According to DFT-PBE, an intermetallic Ti₃GaAl₂(001) slab (P2/m, no. 10) (6.9 Å film) has a surface energy of 1.72 J/m².

At the DFT-r2SCAN level, a nanosheet of hafnium zirconium tantalum selenide (HfZrTa₂Se₈) shows a formation energy of -1.18 eV per atom.